DFT results

When Y5PdTe4 in I4/m is calculated with r2SCAN+SOC, the mean atomic volume is 28.7 A^3/atom.
We ran PBEsol+DMFT on Zr6RuSi2 in P-62m and found that its largest lasting magnetic moment of any d shell in the paramagnetic regime is 0.056 μ_B, its largest instantaneous d-electron local moment is 1.498 μ_B and its quasi-particle mass in units of the bare band mass is 1.012.
When an Al substitutional on Zn in MnZn₂AgS₄ in I4̄2m (site fraction 1/8) is calculated with hybrid DFT (HSE06), the density of states N(E) averaged over approximately E_F ± 0.4 eV is 0.215 states/eV per atom, the spin polarization around the Fermi energy is 95.87 %, the cell spin magnetic moment is 17 μ_B and the largest on-site spin moment is 4.315 μ_B.
We ran DFT (r2SCAN) on a neutral Zn vacancy in BaSrAg2Zn2 in P-3m1 (24-atom cell) and found that its density of states N(E) averaged over approximately E_F ± 0.4 eV is 0.624 states/eV per atom.